DFT results

bare Ru(0001), surface Ru atom (bonded to H and 9 Ru, and to C of the adsorbate; level with the adsorbate-free surface's top heavy atom; one of 2 alike) beside intact adsorbed Ta(NMe2)5, coverage 0.99 per nm²; RPBE ΔSCF on r2SCAN+rVV10 geometries (remark: its lab check passed, but had no case like this; at best metastable, as a reacted form is lower); core-level Ru 3d5/2 binding energy (from the Fermi level, calibrated to one measured line): 279.71 eV; core-level Ru 3d5/2 binding-energy shift (relative to the substrate's own line): -0.28 eV